DFT results

crystal; case; theory; remark; result
amorphous SiO2 with an areal fluorine density of 4.1 atoms/nm²; etch step (*O)3SiF + COF2(g) → (*O)2SiF2 + *OCOF (COF2 breaking the Si-O back bond), at the silicon atom that originally has one 1.56 Å Si-F bond and 1.61, 1.62 and 1.64 Å Si-O bonds, losing the 1.64 Å bond, 1.45 nm² per cell; RPBE//r2SCAN+rVV10; "not checked against measurements; one patch of a glass that a learned potential made; one site of one small amorphous model; the surface is metastable, as it has a lower form"; "E_ads = E(surface + reactant) − E(surface) − E(reactant) 0.42 eV; product energy relative to the separated reactants -1.19 eV"
Ge(100)-(2×1):I with one I on each dimer atom; etch step (*Ge)2(*GeI)GeI + Cl2(g) → (*Ge)2GeICl + *GeICl (Cl2 breaking the Ge-Ge dimer bond), surface unit cell of 1.28 nm²; rev-vdW-DF2//r2SCAN+rVV10; not checked against measurements; "E_ads of the reactant prior to reaction (more negative = stronger binding) -0.27 eV; reaction energy relative to the separated reactants -0.51 eV; reaction energy ΔE = E(product) − E(separated reactants), most favorable site found -0.81 eV"
H-terminated Si(110) (one H per surface Si atom); "etch step (*Si)(*SiH)Si(OH)2 + H2O(g) → (*SiH)Si(OH)3 + *SiH (H2O breaking the Si-Si back bond; once the site has reacted with 1 H2O), 1.25 nm² supercell"; RPBE//r2SCAN+rVV10; not checked against measurements; "E_ads = E(surface + reactant) − E(surface) − E(reactant) -0.20 eV; product energy relative to the separated reactants -1.45 eV"